DFT results

* ScInGa2Al4O12 [Pm, monoclinic]: PBEsol Sc–neighbour distance averaged over the 4 closest atoms 1.953 Å, In–neighbour distance averaged over the 4 closest atoms 2.131 Å
* ordered Sc0.5Ga0.25Al0.25N [Pm, monoclinic]: PBE Sc–neighbour distance averaged over the 4 closest atoms 2.104 Å
* ordered ScIn0.5Al0.5O3 [Cm, monoclinic]: PBEsol Sc–neighbour distance averaged over the 4 closest atoms 2.017 Å